First-principles data

We ran HSE06 ΔSCF on a Hf atom (bonded to 6 O at 1.92 to 2.39 Å; 0.7 Å into the amorphous HfO2 from the interface) in a stack of HfO<sub>2</sub> on SiO<sub>2</sub> (both amorphous, model 2) (remark: atoms' shifts narrowly missed their lab check; one small model of the interface; the frozen core made Hf's shifts 21% too large in test molecules) and found that its hafnium 4f binding energy minus its average over the interior of the amorphous HfO<sub>2</sub> layer is 0.06 eV.
When a Hf atom (bonded to 7 O at 2.03 to 2.28 Å; 6.4 Å into the orthorhombic HfO2 from the interface) in a stack of orthorhombic HfO2(100) on amorphous Al2O3 is calculated with PBEsol ΔSCF on HSE06 geometries (remark: atoms' shifts narrowly missed their lab check; one small model of the interface; the frozen core made Hf's shifts 21% too large in test molecules), the Hf 4f core-electron binding-energy shift ΔE<sub>b</sub> against the site-averaged value inside orthorhombic HfO<sub>2</sub> is 0.04 eV, the initial-state part of the Hf 4f shift (relative to the mean line inside the orthorhombic HfO2) is 0.04 eV and the final-state (screening) part of the Hf 4f shift (relative to the mean line inside the orthorhombic HfO2) is 0.00 eV.
When a Hf atom (bonded to 7 O at 2.04 to 2.28 Å; 2.5 Å from the defect's centre; 1.4 Å into the orthorhombic Hf0.5Zr0.5O2 from the interface) at an O vacancy (charge 0; 0.7 Å into the amorphous SiO2 from the interface) in a stack of o-phase Hf<sub>0.5</sub>Zr<sub>0.5</sub>O<sub>2</sub>(100) on an amorphous SiO<sub>2</sub> layer is calculated with HSE06 ΔSCF (remark: atoms' shifts narrowly missed their lab check; one small model of the interface; the alloy is an ordered stand-in; atoms move off their sites; the frozen core made Hf's shifts 21% too large in test molecules), the E<sub>B</sub>(Hf 4f, with defect) − E<sub>B</sub>(Hf 4f, same atom without defect) is -0.20 eV.
When interstitial O next to interstitial O in monoclinic HfO2 (P21/c) (charge +2, atom: Hf with 8 O at 2.05 to 2.29 Å, 2.3 Å from the defect) is calculated with HSE06 ΔSCF on r²SCAN geometries (remark: such values missed their lab check, which had only other elements; the frozen core may make Hf's shifts 10 to 20% too large), the change in hafnium 4f binding energy from its perfect-crystal value is 0.83 eV.
When Hf-site Mg in HfZrO<sub>4</sub> (Pc, no. 7) (polar orthorhombic phase, Hf and Zr in alternate (001) planes, charge -2, atom: Hf with 7 O at 2.05 to 2.28 Å, 3.6 Å from the defect) is calculated with r²SCAN ΔSCF (remark: such values missed their lab check, which had only other elements; the frozen core may make Hf's shifts 10 to 20% too large), the change in hafnium 4f binding energy from its perfect-crystal value is -0.42 eV, the initial-state term of ΔE<sub>B</sub>(Hf 4f) (defective minus perfect crystal) is -0.43 eV and the final-state contribution to the Hf 4f core-level shift relative to the perfect crystal is 0.01 eV.
When a Hf atom (bonded to 6 O at 1.95 to 2.80 Å; 4.8 Å into the amorphous HfO2 from the SiO2/HfO2 interface nearest the channel's lower face) in a stack of HfO<sub>2</sub>/SiO<sub>2</sub> doped with Al on (001)-oriented Si is calculated with HSE06 ΔSCF (remark: atoms' shifts narrowly missed their lab check; one small model of the interface; a final state kept from drawing electrons into an empty level; the frozen core made Hf's shifts 21% too large in test molecules), the hafnium 4f binding energy minus its average over the interior of the amorphous HfO<sub>2</sub> layer is -0.17 eV.
When a Hf atom (bonded to 7 O at 2.07 to 2.24 Å and 1 N at 2.73 Å; bonded to the added O; 2.6 Å into the amorphous HfO2 from the electrode's outer plane) at interstitial O (1.8 Å into the amorphous HfO2 from the electrode's outer plane) in a stack of TiN(001)/a-HfO<sub>2</sub>/TiN(001) stack with 5.2 extra O atoms per nm² is calculated with LAK ΔSCF on r²SCAN geometries (remark: atoms' shifts narrowly missed their lab check; one small model of the interface; the stack has a lower, rebuilt form; includes a wider rearrangement of the stack; atoms move off their sites; the shift's zero is unsure by a few tenths of an eV; the frozen core made Hf's shifts 21% too large in test molecules), the ΔBE(Hf 4f) vs. the defect-free a-HfO<sub>2</sub> average at 3–5.5 Å from the metal is -0.20 eV.
When a Hf atom (bonded to 5 O at 1.98 to 2.08 Å; 2.7 Å into the amorphous HfO2 from the interface) in a stack of HfO2 on Si(001) is calculated with PBEsol ΔSCF on HSE06 geometries (remark: atoms' shifts narrowly missed their lab check; one small model of the interface; the frozen core made Hf's shifts 21% too large in test molecules), the hafnium 4f binding energy minus its average over the interior of the amorphous HfO<sub>2</sub> layer is -0.53 eV, the initial-state component of the hafnium 4f chemical shift from the mean peak position inside the amorphous HfO<sub>2</sub> is -0.48 eV and the core-hole screening contribution to the Hf 4f shift with respect to the average line in the interior of the amorphous HfO<sub>2</sub> is -0.05 eV.
We ran PBEsol ΔSCF on HSE06 geometries on a Hf atom (bonded to 6 O at 1.99 to 2.25 Å; 2.4 Å from the defect's centre; 0.5 Å into the amorphous HfO2 from the interface) at an O vacancy (charge 0; 1.6 Å into the amorphous In3GaZn2O8 from the interface) in a stack of bilayer of a-HfO<sub>2</sub> on top of a-In<sub>3</sub>GaZn<sub>2</sub>O<sub>8</sub> (remark: atoms' shifts narrowly missed their lab check; one small model of the interface; the frozen core made Hf's shifts 21% too large in test molecules) and found that its E<sub>B</sub>(Hf 4f, with defect) − E<sub>B</sub>(Hf 4f, same atom without defect) is -0.14 eV, its initial-state contribution to the Hf 4f core-level shift relative to the same atom without the defect is 0.13 eV and its contribution of final-state screening to the hafnium 4f XPS shift compared with the same atom without the defect is -0.27 eV.
When a Hf atom (bonded to 5 O at 1.96 to 2.11 Å; 3.3 Å from the defect's centre; 2.1 Å into the amorphous HfO2 from the interface) at an O dangling bond (backed by one Hf) (charge +1; 2.4 Å into the amorphous HfO2 from the interface) in a stack of a-HfO<sub>2</sub>/1L-MoS<sub>2</sub> heterostructure is calculated with r²SCAN ΔSCF on HSE06+D3(BJ) geometries (remark: atoms' shifts narrowly missed their lab check; one small model of the interface; atoms move off their sites; the frozen core made Hf's shifts 21% too large in test molecules), the Hf 4f BE shift (reference: mean peak position inside the amorphous HfO<sub>2</sub>, defect absent) is -0.18 eV.
When a Hf atom (bonded to 7 O at 2.03 to 2.39 Å; 5.1 Å into the amorphous Hf0.5Zr0.5O2 from the SiO2/Hf0.5Zr0.5O2 interface nearest the channel's lower face) in a stack of Hf<sub>0.5</sub>Zr<sub>0.5</sub>O<sub>2</sub>/SiO<sub>2</sub>/(001) Si heterostructure is calculated with HSE06 ΔSCF (remark: atoms' shifts narrowly missed their lab check; one small model of the interface; a final state kept from drawing electrons into an empty level; the frozen core made Hf's shifts 21% too large in test molecules), the hafnium 4f binding energy minus its average over the interior of the amorphous Hf<sub>0.5</sub>Zr<sub>0.5</sub>O<sub>2</sub> layer is 0.09 eV.
When a Hf atom (bonded to 8 O at 1.93 to 2.74 Å; 1.9 Å from the defect's centre; 2.9 Å into the amorphous HfO2 from the interface) at an O dangling bond (backed by two Hf) (charge -1; 1.5 Å into the amorphous HfO2 from the interface) in a stack of amorphous HfO2 on monolayer WSe2 is calculated with PBEsol ΔSCF on HSE06+D3(BJ) geometries (remark: atoms' shifts narrowly missed their lab check; one small model of the interface; the frozen core made Hf's shifts 21% too large in test molecules), the E<sub>B</sub>(Hf 4f, with defect) − E<sub>B</sub>(Hf 4f, same atom without defect) is -0.53 eV, the initial-state contribution to the Hf 4f core-level shift relative to the same atom without the defect is -0.51 eV and the contribution of final-state screening to the hafnium 4f XPS shift compared with the same atom without the defect is -0.02 eV.
When a Hf atom (bonded to 6 O at 2.03 to 2.20 Å; 1.7 Å into the amorphous HfO2 from the interface) in a stack of HfO2 on In-terminated InAs(001) is calculated with HSE06 ΔSCF (remark: atoms' shifts narrowly missed their lab check; one small model of the interface; the frozen core made Hf's shifts 21% too large in test molecules), the hafnium 4f binding energy minus its average over the interior of the amorphous HfO<sub>2</sub> layer is -0.16 eV.
When a Hf atom (bonded to 6 O at 1.97 to 2.44 Å; 1.3 Å into the orthorhombic Hf0.5Zr0.5O2 from the interface) in a stack of o-phase Hf<sub>0.5</sub>Zr<sub>0.5</sub>O<sub>2</sub>(100) on an amorphous Al<sub>2</sub>O<sub>3</sub> layer is calculated with HSE06 ΔSCF (remark: atoms' shifts narrowly missed their lab check; one small model of the interface; the alloy is an ordered stand-in; the frozen core made Hf's shifts 21% too large in test molecules), the Hf 4f core-electron binding-energy shift ΔE<sub>b</sub> against the site-averaged value inside orthorhombic Hf<sub>0.5</sub>Zr<sub>0.5</sub>O<sub>2</sub> is -0.11 eV.
We ran PBEsol ΔSCF on HSE06 geometries on a Hf atom (bonded to 7 O at 2.07 to 2.34 Å; 3.8 Å into the amorphous HfO2 from the interface) in a stack of HfO<sub>2</sub>/InP(001) stack (In-terminated substrate) (remark: atoms' shifts narrowly missed their lab check; one small model of the interface; the frozen core made Hf's shifts 21% too large in test molecules) and found that its hafnium 4f binding energy minus its average over the interior of the amorphous HfO<sub>2</sub> layer is 0.35 eV, its initial-state component of the hafnium 4f chemical shift from the mean peak position inside the amorphous HfO<sub>2</sub> is 0.41 eV and its core-hole screening contribution to the Hf 4f shift with respect to the average line in the interior of the amorphous HfO<sub>2</sub> is -0.06 eV.
When a Hf atom (bonded to 5 O at 2.05 to 2.15 Å; 2.2 Å from the defect's centre; 2.8 Å into the amorphous HfO2 from the electrode's outer plane) at an O vacancy (1.8 Å into the amorphous HfO2 from the electrode's outer plane) in a stack of amorphous HfO2 between Ti3AlC(001) electrodes is calculated with PBEsol ΔSCF on r²SCAN geometries (remark: atoms' shifts narrowly missed their lab check; one small model of the interface; the stack's own moments are left out; without the defect, a final state screened by an electron from the metal, up to 1 eV under the poorly screened one; a final state screened by an electron from the metal, up to 1 eV under the poorly screened one; the frozen core made Hf's shifts 21% too large in test molecules), the E<sub>B</sub>(Hf 4f, with defect) − E<sub>B</sub>(Hf 4f, same atom without defect) is -0.26 eV, the initial-state contribution to the Hf 4f core-level shift relative to the same atom without the defect is 0.09 eV and the contribution of final-state screening to the hafnium 4f XPS shift compared with the same atom without the defect is -0.35 eV.